Calculated properties

compound	symmetry	method	lowest optical phonon frequency at Γ (imaginary shown as negative) [cm-1]
Mg2Zn2S3Se	P3m1	PET-OMat-S (machine-learned potential)	44.14
InLuLa2O6	R3, rhombohedral	MACE-MPA-0 (machine-learned potential)	111.2